Calculated properties

With PBEsol, we obtain for Sr2HfMnO6 (space group P4/mmm) (-2% uniaxial strain along [001]) (remark: not the ground state; doubtful) a DOS within ~0.2 eV of EF of 0.209 states/eV per atom and a spin polarization P close to the Fermi level of 90.63 %.